Task: estimate the r²SCAN ΔSCF result for an O atom (neighbours Ga at 1.91 Å (which has 4 O), Ga at 1.94 Å (5 O), In at 2.17 Å (4 O); 3.69 Å from the defect) at interstitial H (charge -1; as H on metal; nearest metals In at 1.8 Å, Zn at 2.1 Å, In at 2.8 Å, Ga at 3.1 Å and Zn at 3.3 Å) in amorphous InGaZnO4 generated with a cooling rate of 270 K/ps (remark: not checked against measurements; a learned potential made the glass; usually not the lowest form at this charge; includes a lasting rearrangement of the glass; without the cell's charged background, about 0.2 eV higher per unit of positive charge).
Answer: O 1s binding energy relative to the average for oxygen in the defect-free film 0.01 eV

Task: estimate the PBEsol ΔSCF on r²SCAN+rVV10 geometries result for an O atom (in a molecule with no bond to the surface; bonded to H and C; accepting 2 H bonds from O, donating an H bond to O) of intact adsorbed EtOH on OH-terminated α-cristobalite SiO2(101) bearing 4.9 single Si–OH groups per square nanometer (coverage 0.61 per nm²) (remark: not checked against measurements).
Answer: core-level O 1s binding-energy shift (relative to O bonded to H and C in gaseous EtOH) 0.14 eV

Q: What does PBEsol ΔSCF on HSE06 geometries give for an O atom (bonded to 1 Si at 1.64 Å and 2 Hf at 2.15 to 2.28 Å; 2.3 Å from the defect's centre; 1.2 Å into the amorphous HfO2 from the interface) at an O vacancy (charge +1; spin moment 1 μB; 2.7 Å into the amorphous HfO2 from the interface) in a stack of HfO2 on SiO2 (both amorphous) (remark: atoms' shifts narrowly missed their lab check; one small model of the interface; the mean of any spin-split line; includes a wider rearrangement of the stack)?
A: The change in the same atom's O 1s binding energy on introducing the defect is 0.70 eV.

Q: What does HSE06 ΔSCF give for an O atom (bonded to 1 Al at 1.80 Å and 2 Hf at 2.01 to 2.27 Å; 4.9 Å from the defect's centre; 1.6 Å into the amorphous HfO2 from the interface) at an O vacancy (charge 0; 1.0 Å into the amorphous Al2O3 from the interface) in a stack of HfO2 on Al2O3 (both amorphous) (remark: atoms' shifts narrowly missed their lab check; one small model of the interface)?
A: The change in the same atom's O 1s binding energy on introducing the defect is -0.07 eV.

Task: estimate the PBEsol ΔSCF on r²SCAN geometries result for a substitutional rhodium impurity at the hafnium site (RhHf) in monoclinic hafnium oxide (charge -1, atom: O with 3 Hf at 2.06 to 2.11 Å, 2.8 Å from the defect) (remark: such values missed their lab check).
Answer: O 1s core-level shift relative to the same site in the perfect crystal -0.90 eV and O 1s core-level binding energy shift relative to the average over O sites in the perfect crystal -0.66 eV

Task: estimate the HSE06 ΔSCF on r²SCAN geometries result for an O atom (neighbours Zn at 1.89 Å (which has 3 O), In at 2.18 Å (5 O), In at 2.27 Å (5 O), In at 2.27 Å (5 O); 2.61 Å from the defect) at an O vacancy (charge +2; the missing O was bonded to 2 In and 2 Zn; nearest metals Zn at 2.3 Å, In at 2.6 Å, Zn at 2.8 Å, In at 2.8 Å and Ga at 3.1 Å) in amorphous InGaZnO_x (In/Ga/Zn molar ratio 5/1/3) (remark: not checked against measurements; a learned potential made the glass; includes a lasting rearrangement of the glass; without the cell's charged background, about 0.2 eV higher per unit of positive charge).
Answer: O 1s binding energy relative to the average for oxygen in the defect-free film 1.11 eV